Ga2TeS [R3m], sheet, 2 layers; rev-vdW-DF2 (remark: doubtful: the gap is so narrow that the bands may be inverted); reciprocal of the direction-averaged inverse hole effective mass 0.185 m0
CoAuAl3 [P3m1]; EAM (force field); lowest Γ-point phonon frequency excluding acoustic modes (imaginary reported as negative) 79.98 cm-1
cubic calcium fluoride (CaF₂) [Fm-3m], neutral native fluorine interstitial, 24-atom cell; optB88-vdW; total magnetization of the cell 1 μB; maximum atom-resolved spin moment 0.460 μB
rhombohedral ordered InSe₀.₅S₀.₅ [R3m]; PBE+D3(BJ); C13 13.03 GPa; C33 35.12 GPa; C44 10.39 GPa
CaHfO2F2 [R3m], neutral Ca vacancy, 24-atom cell, from the pure elements; GGA-PBE (remark: doubtful: it includes the strain energy of another functional's geometry); formation energy 10.4 eV
rhombohedral ordered GaTe₀.₅Se₀.₅ [R-3m], (11-20)-oriented surface, 5.9 Å film; PBE+D3(BJ) (remark: doubtful); mean density of states in a window of roughly ±0.2 eV centred on E_F 0.490 states/eV per atom
trigonal TaSiC₂ [P3m1]; GGA-PBE; C13 110.0 GPa; C33 375.9 GPa; C44 70.33 GPa
MgS [P3m1], neutral Mg vacancy (site 6 of 8), 64-atom cell; optB86b-vdW; total magnetization of the cell 2 μB; maximum atom-resolved spin moment 0.349 μB